We ran DFT-r2SCAN on Al2WO6 (P-31m) and found that its volume per atom is 9.3 A^3/atom. We ran DFT-r2SCAN on trigonal Na2NiN (P-3m1, #164) and found that its volume per atom is 15.4 A^3/atom.